Computed values

kotulskite (PdTe) (P63/mmc)
functional: DFT-HSE06
E<sub>form</sub>: -0.5 eV/atom
lab value: formation enthalpy = -37.7 kJ/mol (kotulskite, 298.15 K)

VPtSSe3 (P3m1), on the lattice of TaPtSSe3
functional: HSE06+D3(BJ)
magnetization M: 0.2 Bohr magnetons per atom

hexagonal B<sub>2</sub>Br<sub>3</sub>I<sub>3</sub> (P-6, no. 174), pressurized to 1 GPa
functional: DD-r2SCANH
calculated lowest direct band-gap energy E<sub>dir</sub>: 4.828 eV

tetragonal NbVO<sub>5</sub> (P4/nmm, no. 129)
functional: rSCAN
remark: doubtful: it includes the strain energy of another functional's geometry
E<sub>form</sub>: -2.8 eV/atom

ScAgCu2F8 (I-4), +1.2% biaxial strain in the (001) plane
functional: DFT-HSE06
maximum atom-resolved spin moment: 0.849 μB
elastic strain energy: 1.596 meV/atom
mean in-plane stress (negative in compression): 1.691 GPa

tetragonal V<sub>3</sub>Ta<sub>5</sub> (P4/mmm, no. 123)
functional: DFT-PBEsol
remark: doubtful: two programs disagree under PBEsol
R(589 nm): 45.91 %
real refractive index (589 nm): 2.834
absorption index k at 589 nm: 2.502
absorption index k at 193 nm: 2.616

HfMoS3Te (P3m1)
functional: rev-vdW-DF2
E<sub>form</sub>: -0.9 eV/atom

monoclinic Bi<sub>4</sub>Sb<sub>2</sub>S<sub>9</sub> (Cm, no. 8)
functional: rev-vdW-DF2
E<sub>form</sub>: -0.4 eV/atom

trigonal Pb<sub>3</sub>F<sub>4</sub>Br<sub>2</sub> (P-3m1, no. 164)
functional: DFT-PBEsol
cell volume per atom: 23 A^3/atom

MgHfZnCd (Cm)
functional: vdW-DF-cx
D(E) averaged from about 0.4 eV below to about 0.4 eV above E<sub>F</sub>: 0.414 states/eV per atom

tetragonal gallium mononitride (P4<sub>2</sub>/mnm, no. 136)
functional: GFN1-xTB (tight binding)
bulk modulus B<sub>0</sub>: 90 GPa
lab value: GaN (wurtzite, P63mc): bulk modulus = 210 GPa (300 K, adiabatic, from the measured elastic constants)

tetragonal WMoNi<sub>2</sub> (P4/mmm, no. 123)
functional: rMS-RPBEl
E<sub>form</sub>: 0.1 eV/atom